Formula & Symmetry & System & Functional & Remark & Result \\
\hline
rhombohedral Mg$_{2}$SSe & No. 166 & - & HSE06 & - & calculated band gap 2.90 eV \\
rhombohedral cadmium sulfide (CdS) & No. 160 & In-on-Cd substitution, (111)-oriented, in-plane biaxial strain of -0.75%, 1 of 16 sites doped & r²SCAN & - & substitution energy 0.97 eV \\
rhombohedral AlInCTe & No. 160 & - & MACE-MPA-0 (machine-learned potential) & doubtful: it relaxed to a cell whose proportions differ from the given one's by over 8% & formation energy 0.22 eV/atom \\
ZrTaO4 & I41md & - & SevenNet-0 (machine-learned potential) & - & volume 12.7 Å³/atom \\